DFT results

HISS predicts that the (100) Cu<sub>2</sub>NiAsS<sub>4</sub> surface (space group No. 121) (film thickness 5.2 Å) (remark: doubtful: it includes the strain energy of another functional's geometry) has a γ<sub>surf</sub> of 0.30 J m⁻². SevenNet-0 (machine-learned potential) gives RbKOsO<sub>2</sub>F<sub>4</sub> (space group No. 8) an aggregate shear-wave velocity V<sub>S</sub> of 1.615 km/s and a Debye temperature Θ<sub>D</sub> from the average sound velocity of 210.9 K. r²SCAN+D3(BJ)-ATM gives a neutral Mo vacancy in HfMoO4 (space group Cmmm) (24-atom cell) (remark: doubtful: the average over energy may be far from the value at the Fermi level itself, and can even change the other way) a N(E) within ~0.4 eV of E<sub>F</sub> of 0.138 states/eV per atom and a spin polarisation near the Fermi level of 66.98 %. r²SCAN predicts that neutral V<sub>Sb</sub> (next to 1 Al and 3 Ga) in Ga<sub>2</sub>AlSb<sub>3</sub> (space group No. 8) (periodic cell with 36 atoms) has a mean radial shift ⟨Δr⟩ of the defect's first neighbours (negative if inward) of -0.205 Å and a maximum atomic displacement in the host lattice of 0.597 Å. HSEsol predicts that the (001) surface of CaRuO3 (space group Pnma) (5.3 Å film) (remark: doubtful) has an E<sub>vac</sub> − E<sub>CBM</sub> of 3.86 eV. HISS predicts that Ag<sub>3</sub>In (space group No. 12) has a N(E) within ~0.4 eV of E<sub>F</sub> of 0.252 states/eV per atom. r²SCAN gives Bi substituting for Sn in Sc3RuCo2Sn3 (space group P-62m) (1 in 9) a substitution energy of 0.32 eV. r²SCAN+rVV10 gives neutral O<sub>i</sub> in Mo<sub>2</sub>STe<sub>3</sub> (space group No. 156) (24-atom supercell, referenced to the pure elements) (remark: doubtful: it includes the strain energy of another functional's geometry) an energy of formation of 0.46 eV. HSE06 gives Cu<sub>Fe</sub> in Zr<sub>4</sub>FeNi (space group No. 97) (1 of 4 replaced) a substitution energy of -0.90 eV. PET-OMat-S (machine-learned potential) gives a neutral Ni vacancy (site 1 of 2) in Sc5PdNi4 (space group P4/mmm) (40-atom cell, from the pure elements) an energy of formation of 1.33 eV. LDA predicts that Hf<sub>3</sub>ZrIr<sub>4</sub>Sb<sub>4</sub> (space group No. 111) has a V/N of 20.8 A^3/atom. optPBE-vdW predicts that Hg substituting for Al in MgAg6Al (space group P4/mmm) (1 in 4) (remark: doubtful: it includes the strain energy of another functional's geometry) has a substitution energy of 0.43 eV. r²SCAN gives Ti<sub>12</sub>C<sub>3</sub>ON<sub>2</sub> (space group No. 35) a V/N of 12.7 A^3/atom. PET-OMat-S+D3(BJ) (machine-learned potential) predicts that Al<sub>2</sub>BAs<sub>3</sub> (space group No. 44) has a ΔE<sub>f</sub> of -0.16 eV per atom. SevenNet-0 (machine-learned potential) gives LaCuO<sub>3</sub> (space group No. 14) a ΔE<sub>f</sub> of -1.96 eV per atom. HSEsol gives K<sub>2</sub>NbSnO<sub>6</sub> (space group No. 225) a N(E) within ~0.4 eV of E<sub>F</sub> of 0.399 states/eV per atom. r²SCAN+D3(BJ)-ATM predicts that neutral V<sub>In</sub> (site 2 of 2) in Mg<sub>5</sub>In<sub>4</sub>Ga (space group No. 123) (periodic cell with 40 atoms) (remark: doubtful) has a N(E) within ~0.4 eV of E<sub>F</sub> of 0.359 states/eV per atom. vdW-DF-cx predicts that the (001) Ti<sub>3</sub>Cu<sub>2</sub>O surface (space group No. 213) (film thickness 10.0 Å) (remark: doubtful: it includes the strain energy of another functional's geometry) has a γ<sub>surf</sub> of 2.60 J m⁻². r²SCAN predicts that BaPdO3 (space group P63mc) has a conduction-band effective mass of 1.48 mₑ. r²SCAN-L predicts that Rh6TiAl (space group Pmm2) has a N(E) within ~0.4 eV of E<sub>F</sub> of 0.998 states/eV per atom. MACE-MPA-0 (machine-learned potential) predicts that Pt<sub>2</sub>NiGe<sub>4</sub> (space group No. 166) (remark: without LO-TO splitting) has a highest optical phonon frequency at Γ of 229 cm⁻¹. rVV10 predicts that Ge<sub>As</sub> in Bi<sub>4</sub>As<sub>2</sub>S<sub>3</sub> (space group No. 164) (1 of 8 replaced) has a substitution energy of 1.13 eV. PBEsol predicts that the (100) SrRuIrGa<sub>2</sub> surface (space group No. 119) (film thickness 6.4 Å) has a WF of 3.95 eV. MACE-MPA-0+D3(BJ) (machine-learned potential) gives Sb<sub>Te</sub> (site 3 of 8) in CdHg<sub>7</sub>Te<sub>8</sub> (space group No. 8) (1 of 24 replaced) a substitution energy of 0.69 eV.